Task: estimate the HISS + one-dimensional multiphonon theory with HSE06 coupling result for P_Si in low quartz (SiO₂) (N↑ − N↓ equivalent to 1 μB at q = 0 and 0 μB at q = -1, higher-lying local minimum at q = -1) (remark: one charge is never the lowest (negative U); such values missed their lab check badly, and real capture can be far faster).
Answer: direct multiphonon-emission cross section for conduction-band electron capture at 300 K, q = 0 6.2e-14 cm²